1. gas-phase formation of Nb(PH₂)F₄ and HF from NbF₅ and PH₃ by protonolysis: r2SCAN-D4//ωB97X-D3(BJ) (remark: the same calculation in ωB97M-V missed its lab check on transition metals' reaction enthalpies) reaction enthalpy ΔHr (298 K) 123.9 kJ/mol
2. an extra O atom in amorphous VN, begun with parallel moments, in one cell, at the most stable site, with nearby atoms V 1.94, V 1.99, V 2.07, V 2.29 Å away: DFT-PBEsol (remark: a most stable site has a host atom moved to another place, and a lower one may have been missed; a learned potential made the glass) O vibrational frequency (frozen host, lowest of three modes) 370 cm⁻¹, middle of the three O normal-mode frequencies in a rigid host 410 cm⁻¹, vibration frequency of the stiffest of the three oxygen modes in a static host 484 cm⁻¹
3. reaction AlH3(N(CH3)3)* → AlH3* + N(CH3)3* on Al/Sc-terminated Al3Sc(111) precovered with 5.2 I per nm², lateral cell area: 1.16 nm²: RPBE//rev-vdW-DF2 (remark: no saddle was found on the path) apparent barrier along the proposed path, referenced to the gas-phase reactant 0.82 eV, highest energy along the proposed pathway minus the clean-surface value, both relative to the gas phase 0.99 eV
4. otherwise H-covered diamond(111), reaction PH2* → PH* + H* (decomposition of an adsorbed fragment; the group's H moves to a surface C atom that is two bonds from its site) at two neighbouring top atoms (C-PH2 and bare C), 0.88 nm² cell: HSE06-D3(BJ)//r2SCAN+rVV10 (remark: r2SCAN+rVV10 missed its lab check on barriers) Ea 0.34 eV, activation barrier for the reverse reaction 1.19 eV
5. HfZrO4 (Pc), Si on Hf's site next to a vacancy of O, polar orthorhombic phase, Hf and Zr in alternate (001) planes, charge 0, at a 3-fold site of O, C1 symmetry: RPBE at r2SCAN's lattice (remark: the structure may be metastable in r2SCAN) mean Si–O distance (defect Si to 2 O neighbours) 1.719 Å
6. wurtzite Al0.75Sc0.25N with C on 4.17% of the anion sites and O on 4.17% of the anion sites, stress-free, one quasi-random Al36Sc12C2N44O2 cell, lowest unconstrained path found for polarization reversal in 48 formula units: DFT-PBEsol (remark: not checked against measurements) ferroelectric switching energy barrier 60.5 meV per formula unit
7. clean Mo(211) surface after uptake of 16.5 S atoms/nm², A = 0.97 nm² per surface cell: r2SCAN+rVV10 (remark: a rebuilt layer, which a real surface needn't reach; from a provisional projection; r2SCAN+rVV10's magnetism here may be an artefact) initial-state average ICOHP of the back bonds to Mo left unbroken, for surface Mo that gains 1 added S neighbors -1.93 eV, mean ICOHP of remaining molybdenum–molybdenum back bonds after the modification at surface Mo attached to 1 added S -1.95 eV
8. gas-phase abstraction Rh(acac)(cod) + CH3 → Rh(cyclo[CH2CH2CHCHCH2CHCHCH])(acac) + CH4, acac: acetylacetonate, cod: 1,5-cyclooctadiene: transition-state theory with Eckart tunneling on ωB97M-V//ωB97X-D3(BJ) (remark: not checked against measurements) log10 rate constant (cm3 molecule-1 s-1, 100 °C, high-P limit) -17.4, log10 rate constant (cm3 molecule-1 s-1, 200 °C, high-P limit) -16.6, log10 rate constant (cm3 molecule-1 s-1, 300 °C, high-P limit) -16.0, log10 rate constant (cm3 molecule-1 s-1, 400 °C, high-P limit) -15.5
9. bare, unpassivated NiSi(010) (space group No. 62, Pnma setting, b shortest), C atom (bonded to 3 H and C; one of 2 alike) of intact adsorbed acetylacetone (enol), areal coverage of 0.89 per square nanometer: PBEsol ΔSCF on r2SCAN+rVV10 geometries (remark: not checked against measurements; the thin slab distorts; the surface is metastable, as it has a lower form) core-level C 1s binding-energy shift (relative to C bonded to 3 H and C in gaseous Hacac, a mean over 2 such atoms, after adding the adsorbate-free surface's work function) -1.22 eV
10. AlCl₂* → AlCl* + Cl*, Al/Cu-terminated θ-CuAl₂(101): harmonic transition-state theory on rev-vdW-DF2 (remark: this method missed its lab check on barriers) log10 of the forward rate coefficient in s⁻¹ at 200 °C 9.2, log10 of the forward rate coefficient in s⁻¹ at 300 °C 9.7, log10 of the forward rate coefficient in s⁻¹ at 400 °C 10.1, log10 kb (s⁻¹ per site, unit coverages) at 300 °C 9.0
11. zircon-type HfSiO₄, Sc substituting for Hf (Sc_Hf), charge +1, spin 1, about C1 symmetry, nucleus: O with 1 Si at 1.71 Å, 1 Sc at 2.29 Å and 1 Hf at 2.40 Å, with the most spin: PBEsol on HSE06 geometries (remark: a lower, rearranged state exists) isotropic ¹⁷O hyperfine constant A_iso -7.90 MHz, ¹⁷O dipolar hyperfine coupling T (A∥ = a_iso + 2T) -30.6 MHz, electric quadrupole interaction constant eQV_zz/h of O-17 -4.80 MHz, Voronoi atomic spin population ρ 0.422 electrons
12. complexation reaction [WO₄]²⁻ + C₂H₄O₃ = [WO₂(C₂H₂O₃)(OH)₂]²⁻ in water, ligand, in any protonation state: glycolate: PBE0-D3(BJ)/SMD//B3LYP-D4 with no outer waters (remark: not checked against measurements, and ωB97M-V/SMD's mean absolute error on binding constants is 9.3 log units) log K at 25 °C 3.5
13. clean bixbyite Y₂O₃(111) surface, Cl atom (bonded to Mo, and to Y of the surface; Cl-Mo 2.42 Å, Cl-surface Y 3.08 Å) of intact adsorbed MoO2Cl2, areal coverage of 0.52 per square nanometer: r2SCAN ΔSCF on r2SCAN+rVV10 geometries (remark: its lab check passed, but had no case like this; partly dissociated, with a bond stretched by over 18%; at best metastable, as a reacted form is lower) binding energy Eb of the chlorine 2p3/2 level with respect to the vacuum level of the surface without adsorbates (calibrated to one measured line) 204.22 eV
14. the aqueous cleavage of the Si-O bond of Si(C6H5)(OH)2-OSiH3 (a cluster model of a low-k film or a silane's monolayer) by acid hydrolysis with H3O⁺, 3 further explicit waters, etchant at 1 mol/L, associative path: ωB97M-V/C-PCM//B3LYP-D4 (remark: this method missed its lab check; the change with temperature is unreliable; probably too high, as the hydronium must stay beside the bond) log10 of the per-bond transition state theory rate in s⁻¹ at 80 °C in 1 M etchant -1.0, log10 of the per-bond transition state theory rate in s⁻¹ at 160 °C in 1 M etchant -0.3
15. adsorbate-free Co(0001), S atom (in F2S; bonded to 2 F, and to 3 Co of the surface) of reacted SF4 (split into F2S (on Co) and 2 × F (on Co)), areal coverage of 1.19 per square nanometer: r2SCAN ΔSCF on r2SCAN+rVV10 geometries (remark: its lab check passed, but had no case like this; other products may be lower) EB(S 2p3/2) (EF = 0, calibrated to one experimental line) 164.56 eV
16. GaF₃(011̄2) (5-fold-coordinated site), reaction Ga(acnac)2* + F* + Hacnac(g) → Ga(acnac)3* + HF(g) (acnac = 4-iminopent-2-en-2-olate) at a top Ga atom (originally bonded to 5 F), A = 2.01 nm² per surface cell: r2SCAN+rVV10 (remark: not checked against measurements; a state may be metastable) energy change on ligand uptake 0.48 eV
17. activated complex of the bimolecular gas-phase abstraction in which SiH₂I₂ and CF₃ react to form SiHI₂ and CHF₃, along the doublet reaction coordinate: ωB97X-D3(BJ) length of the breaking Si–H bond 1.58 Å, MBO(Si–H) for the breaking bond 0.71, r_C–H (forming bond) 1.63 Å, Mayer bond order between the bond-forming C and H atoms 0.27
18. bixbyite Sc₂O₃, Ti interstitial (Tiᵢ): DFT-r2SCAN (remark: this charge state isn't settled) QTAIM charge of the Ti atom with the defect in the +1 charge state 1.24 e
19. clean (100) surface of tungsten, one impact of a neutral 25 eV He atom, normally incident, aimed 1.86 Å from one top-layer W atom and 1.91 Å from another, substrate temperature 0 K, depths relative to the highest substrate atom, negative above it: r2SCAN molecular dynamics (remark: one trajectory, not a mean) depth of the projectile at t = 276.2 fs 5.82 Å
20. SiFN(CH₃)₂ adsorbed on the Co/Si-terminated CoSi₂(110) surface: rev-vdW-DF2 (remark: the surface itself rearranges) net Bader charge of the adsorbate -0.08 e, ΔΦ upon adsorption (1 adsorbate per 1.21 nm²) -0.59 eV, wavenumber of the stiffest harmonic adsorbate mode 3027 cm⁻¹
21. 4H-SiC (P6₃mc), C–S defect pair (Cᵢ–S_C), quasi-cubic (k) C site, total magnetic moment 1 μB for q = +3 and 0 μB for q = +2, metastable configuration for q = +2: DD-r2SCAN (remark: the pair isn't bound at some charges; such values missed their lab check) Franck–Condon shift dFC in charge state +3, from the geometry of charge state +2 0.85 eV, SHR in charge state +3, from the geometry of charge state +2 22, accepting-mode phonon energy ħΩ for charge state +3, along the +3/+2 configuration coordinate 37 meV, Franck–Condon shift dFC in charge state +2, from the geometry of charge state +3 0.69 eV, SHR in charge state +2, from the geometry of charge state +3 13, accepting-mode phonon energy ħΩ for charge state +2, along the +3/+2 configuration coordinate 51 meV
22. hexagonal GeO₂, Fe interstitial (Feᵢ): DFT-HSE06 dNN(Fe–O) at q = +3 2.01 Å, dNN(Fe–O) at q = +2 2.00 Å, dNN(Fe–O) at q = 0 1.87 Å
23. In on Si's site near the interface of amorphous SiO2 on amorphous InGaZnO4, 1.4 Å into the amorphous SiO2 from interface 1, at a site bonded to 4 O: HISS (remark: one site in one model; the same calculation in HSE06 missed its lab check) (+1/0) charge transition level above the VBM of amorphous InGaZnO₄ 0.71 eV, (0/-1) charge transition level above the VBM of amorphous InGaZnO₄ 0.99 eV
24. amorphous InZnO_x (In/Zn = 5/1), Zn atom (bonded to 4 O; 3.46 Å from the defect) at interstitial H (charge -1; as H on metal; nearest metals In at 1.8 Å, In at 1.9 Å, Zn at 2.2 Å, Zn at 3.5 Å and In at 3.5 Å): DFT-r2SCAN (remark: not checked against measurements; a learned potential made the glass; usually not the lowest form at this charge; without the cell's charged background, about 0.2 eV higher per unit of positive charge; with the core hole its sign may differ) initial-state Zn 1s core-level shift (CLS) from the mean Zn binding energy in the defect-free film -0.21 eV, initial-state chemical shift of the Zn 1s XPS binding energy from the same atom's defect-free value -0.06 eV
25. a 5-atom In cluster on monolayer MoSe2, unreacted with the surface: rev-vdW-DF2 (remark: the same calculation in r2SCAN+rVV10 missed its lab check; a larger cell may hold a lower, longer shape) energy of the heaped or upright form relative to the flat-lying form 0.12 eV
26. formation of CH₃O* and H* from CH₃OH* on the Ir(211) slab with Cp preadsorbed at a surface density of 1.6 nm⁻², lateral cell area: 1.82 nm²: rev-vdW-DF2 (remark: this method missed its lab check on clean surfaces' barriers) reaction barrier measured from the adsorbed reactant 0.50 eV, reverse Ea relative to isolated adsorbed products 1.25 eV
27. one He atom on defective freestanding ML 1H-MoTe₂ (single Te vacancy in the top plane), at its physisorption minimum on the upper side: HSE06-D3(BJ) on r2SCAN+rVV10 geometries calculated Γ-point energy gap Eg in a supercell with 62 sheet atoms 1.37 eV
28. reaction Si₃H₈* → SiH₃SiH₂* + SiH₃* on Si-terminated NbSi₂(101̄2) whose surface already holds 7.8 CH₃O per nm², lateral cell area: 1.53 nm²: harmonic transition-state theory on r2SCAN+rVV10//rev-vdW-DF2 (remark: the same calculation in rev-vdW-DF2 missed its lab check on clean surfaces' barriers; the surface itself rearranges; an adsorbed state may be short-lived; the layer rearranges into a higher form than its reference, and a lower one may exist; only an estimate, as no saddle converged) log10 kb (s⁻¹ per site, unit coverages) at 300 °C 0.6
29. amorphous In-Ga-Zn-O (In:Ga:Zn = 1:4:1), O atom (bonded to 1 In, 2 Ga and 1 Zn; to 1 In, 1 Ga and 1 Zn without the defect; 3.13 Å from the defect) at an O vacancy (charge 0; the missing O was bonded to 3 Ga; nearest metals Ga at 1.5 Å, Ga at 1.6 Å, Ga at 2.6 Å, Ga at 3.5 Å and Zn at 3.5 Å): HSE06 on r2SCAN geometries (remark: such values missed their lab check; a learned potential made the glass) electric quadrupole coupling constant C_Q of the O-17 nucleus 2.57 MHz
30. (101) surface of α-cristobalite SiO₂ with a single-silanol density of 4.9 nm⁻², N atom (in C10H24N3O3W; bonded to C and W; one of 2 alike) of the adsorbed product of the step O-W(NtBu)2(NMe2)* + O3 → O-W(NtBu)2(NMeCH2-OOOH)* (earlier: W(NtBu)2(NMe2)2 binds at O-H and loses NMe2 as HNMe2), areal coverage of 0.61 per square nanometer: r2SCAN ΔSCF on r2SCAN+rVV10 geometries (remark: not checked against measurements; the product may have lower forms) core-level N 1s binding-energy shift (relative to N bonded to C and W in gaseous W(NtBu)2(NMe2)2) 0.81 eV, initial-state part of the N 1s shift (relative to N bonded to C and W in gaseous W(NtBu)2(NMe2)2) 1.30 eV, final-state (screening) part of the N 1s shift (relative to N bonded to C and W in gaseous W(NtBu)2(NMe2)2) -0.49 eV
31. magnesium zinc selenide (MgZnSe₂) (P4̄m2), Sn substituting for Se (Sn_Se), ordered alloy: DFT-HSE06 (remark: this charge state isn't settled) dNN(Sn–Se) at q = +4 2.76 Å, displacement of Sn from the lattice site in charge state +4 1.82 Å, dNN(Sn–Se) at q = +3 2.74 Å, displacement of Sn from the lattice site in charge state +3 1.43 Å, dNN(Sn–Zn) at q = +2 2.64 Å, displacement of Sn from the lattice site in charge state +2 1.28 Å
32. C_i near SiO₂ on polar-face 4H-SiC (model 3), 3.6 Å into the 4H-SiC from interface 2, the C face, (000-1), of 4H-SiC against SiO2, bonded to 1 C + 3 Si at charge +2, bonded to 1 C + 3 Si at charge -2, Fermi level at the VBM of 4H-SiC, against graphite: DFT-r2SCAN (remark: one site in one model; not checked against measurements) E_f (q = +2) 4.15 eV, E_f (q = +1) 4.62 eV, E_f (q = 0) 5.83 eV